Formula	Space group	Method	Computed bandgap energy [eV]
tetragonal Hg5Cd5Te2S8	I-4, tetragonal	HSE06	0.97